First-principles data

Q: What does PBEsol give for Al3AsSb2 (space group P3m1)?
A: The hole mass (harmonic mean over directions) is 0.182 m_e, the shear modulus (Hill average) is 31.10 GPa, the Young's modulus (Hill average) is 79.15 GPa, the elastic constant C11 is 104.0 GPa and the elastic constant C12 is 36.45 GPa.

Q: What does PBEsol give for tetragonal ZnBeSi2Sb4 (space group I-4)?
A: The hole mass (harmonic mean over directions) is 0.144 m_e, the shear modulus (Hill average) is 36.43 GPa, the Young's modulus (Hill average) is 90.74 GPa, the elastic constant C11 is 93.77 GPa, the elastic constant C12 is 42.36 GPa and the elastic constant C13 is 42.01 GPa.